Calculations on Cr5Ir (P4/mmm) with r2SCAN (remark: doubtful) yield a net magnetization of 0.43 μ_B/atom.
With HSE06, we obtain for Li4MnPd5 (#123) (remark: not the ground state) a net magnetization of 0.48 μ_B/atom.
With r2SCAN+D3(BJ), we obtain for VPd6In (P4/mmm) (at 5 GPa) a net magnetization of 0.14 μ_B/atom.
Calculations on FeNiPd2 (#10) with LDA yield a net magnetization of 1.07 μ_B/atom.
Calculations on CoFe3Mn2 (#12) (-1.6% biaxial strain in the (001) plane) with PBEsol (remark: doubtful) yield a net magnetization of 0.17 μ_B/atom.
Calculations on CoCuSn (#107) (at 8 GPa) with PBEsol+SOC yield a net magnetization of 0.22 μ_B/atom.
Calculations on S2Se6Sn3V (#156) with r2SCAN+rVV10 yield a net magnetization of 0.09 μ_B/atom.
Calculations on V3Mn5Co3Zn (P3m1) with PBEsol yield a net magnetization of 0.08 μ_B/atom.
Calculations on Ta3FePt (Cmme) (on the lattice of Ta3FeNi) with HSE06 yield a net magnetization of 0.42 μ_B/atom.
With r2SCAN, we obtain for FeO6RuSr (#149) a net magnetization of 0.67 μ_B/atom.
Calculations on Sb2SrV (#166) with PBEsol yield a net magnetization of 0.36 μ_B/atom.
With PBEsol, we obtain for As4Fe4LiU (#65) (remark: doubtful) a net magnetization of 0.16 μ_B/atom.
With WC, we obtain for Mn2Zn2N (P4/mmm) (remark: doubtful) a net magnetization of 0.82 μ_B/atom.
Calculations on bcc Ni with LDA yield a net magnetization of 0.37 μ_B/atom. In the lab, Ni (bcc, Im-3m) shows a saturation moment per atom of 0.52 μB (film under 3.5 nm thick on GaAs(001)).
With rMS-RPBEl, we obtain for Ni4ReY (#216) (on the lattice of YMnNi4) a net magnetization of 0.66 μ_B/atom.
Calculations on Au3CoIn2Sn3 (#156) with r2SCAN (remark: not the ground state) yield a net magnetization of 0.24 μ_B/atom.
With r2SCAN, we obtain for Ag3AuCo3Rh (#115) (remark: doubtful: it relaxed to a cell whose proportions differ from the given one's by over 8%) a net magnetization of 0.85 μ_B/atom.
With BEEF-vdW, we obtain for FeIr3 (#221) (+1.6% uniaxial strain along [001]) a net magnetization of 0.00 μ_B/atom.
Calculations on FeNiPt2 (#123) with r2SCAN yield a net magnetization of 1.29 μ_B/atom.
With mBJ, we obtain for BeMnO2 (#122) (remark: not the ground state) a net magnetization of 1.25 μ_B/atom.
Calculations on Co8Fe4GeSi3 (#221) with WC yield a net magnetization of 1.33 μ_B/atom.
With r2SCAN, we obtain for Os2PuSi2 (#139) a net magnetization of 1.09 μ_B/atom.
With LDA, we obtain for B2CaFe2 (#139) a net magnetization of 0.00 μ_B/atom.
With PBEsol, we obtain for Co2Fe3Ni2Pt (#69) a net magnetization of 1.61 μ_B/atom.
With r2SCAN, we obtain for SrMnIn3 (Pm-3m) (+2% uniaxial strain along [001]) a net magnetization of 0.00 μ_B/atom.
Calculations on CoCuRuTi3 (#139) (+1.5% biaxial strain in the (001) plane) with PBEsol yield a net magnetization of 0.10 μ_B/atom.
With N12, we obtain for AgEu (#62) a net magnetization of 3.56 μ_B/atom.
Calculations on BaCuFeLuO5 (#99) (-0.75% uniaxial strain along [110]) with r2SCAN (remark: not the ground state) yield a net magnetization of 0.54 μ_B/atom.
Calculations on Fe2PdPtTe8 (#12) (+2% biaxial strain in the (001) plane) with v2-sregTM yield a net magnetization of 0.17 μ_B/atom.
With WC, we obtain for B2FeMo2 (#127) (+2.4% biaxial strain in the (110) plane) a net magnetization of 0.38 μ_B/atom.
Calculations on Fe2ReSi (#225) with OFR2 yield a net magnetization of 0.68 μ_B/atom.
With PBEsol+U, we obtain for CuF4Na2 (#14) a net magnetization of 0.14 μ_B/atom.